HfHCpN adsorbed on Hf/N-terminated HfN(100) by rev-vdW-DF2 → d(Hf_ads–N_surf), shortest 2.21 angstrom, shortest hafnium-hafnium bond from adsorbate to surface 3.01 angstrom, d(H_ads–Hf_surf), shortest 2.02 angstrom, d(N_ads–Hf_surf), shortest 1.97 angstrom, longest Hf-C bond length in the adsorbate 2.63 angstrom, longest C–C bond in the adsorbed species 1.44 angstrom